crystal  symmetry  case  theory  conduction band minimum below the vacuum level [eV]
(100)-oriented ordered Mg₀.₅Cd₀.₅Te surface  #31  11.4 Å film  HISS  3.24
(100)-oriented Ba₂Au₂Sn surface  #71  4.8 Å film  DFT-PBEsol  2.66